Calculated properties

the (011) YScSe₃ surface (#63) was studied in DFT-r2SCAN, where its surface energy γ equals 0.51 J m⁻². Within r2SCAN+rVV10, the (310) surface of Y5Bi4Te (I4/m) is found to have a surface energy γ of 0.65 J m⁻². the (101̄2) MAX-phase Hf₂SnN surface was studied in DFT-r2SCAN, where its surface energy γ equals 1.45 J m⁻². the (310) Nb₈Re surface (#139) was studied in DFT-r2SCAN, where its surface energy γ equals 2.60 J m⁻². Within DFT-r2SCAN, the (210) MoNiB₂ surface (#62) (non-spin-polarized) is found to have a surface energy γ of 2.57 J m⁻². the (101) MgBeSn₂P₄ surface (#82) was studied in r2SCAN+rVV10 (remark: may be polar), where its surface energy γ equals 1.16 J m⁻². the (111) Sr₂Mn₂O₅ surface (#55) was studied in DFT-r2SCAN, where its surface energy γ equals 1.24 J m⁻². Within r2SCAN+rVV10, the (022̄1) ordered Hg₀.₅Cd₀.₅Te₀.₅Se₀.₅ surface (#160) is found to have a surface energy γ of 0.41 J m⁻². the (001) SrNi₂(PO₄)₂·2H₂O surface (#12) was studied in r2SCAN+U, where its surface energy γ equals 0.63 J m⁻². the (101̄1) ScHf₃ surface (#194) was studied in DFT-r2SCAN, where its surface energy γ equals 1.97 J m⁻². The (100) surface of SrZnBi2 (I4/mmm) was studied in r2SCAN+rVV10, where its surface energy γ equals 0.63 J m⁻². Within DFT-r2SCAN, the (201̄) AlTa₂O₆ surface (#14) is found to have a surface energy γ of 1.24 J m⁻². the (001) Hf₂TiC₂ surface (#12) was studied in DFT-r2SCAN, where its surface energy γ equals 2.18 J m⁻². Within DFT-r2SCAN, the (100) surface of Cu2SiO3 (Cmc21) is found to have a surface energy γ of 0.56 J m⁻². the (0001) LuHgIn surface (#186) was studied in DFT-r2SCAN, where its surface energy γ equals 1.07 J m⁻². Within DFT-r2SCAN, the (101̄3) Mn₂Co₃Si surface (#164) is found to have a surface energy γ of 2.59 J m⁻². Within r2SCAN+rVV10, a (001) slab of silver sulfite (Ag₂SO₃) (#14) is found to have a surface energy γ of 0.56 J m⁻². the (100) Tl₂HfSeS₂ surface (#11) was studied in r2SCAN+rVV10, where its surface energy γ equals 0.30 J m⁻². A (010) slab of strontium zirconate (SrZrO₃) (#63) was studied in DFT-r2SCAN, where its surface energy γ equals 1.27 J m⁻². Within r2SCAN+rVV10, the (101̄7) Pb₂Sn₂As₃ surface (#166) is found to have a surface energy γ of 0.54 J m⁻². Within DFT-r2SCAN, the (012) surface of DyTaN2 (Pnma) is found to have a surface energy γ of 1.95 J m⁻². the (100) Cu₂ZnSiSe₂S₂ surface (#5) was studied in r2SCAN+rVV10, where its surface energy γ equals 0.59 J m⁻². the (010) KVO₂(SeO₄)·H₂O surface (#14) was studied in DFT-r2SCAN, where its surface energy γ equals 0.32 J m⁻². Within DFT-r2SCAN, the (112) TiGe₄O₁₀ surface (#2) is found to have a surface energy γ of 0.90 J m⁻².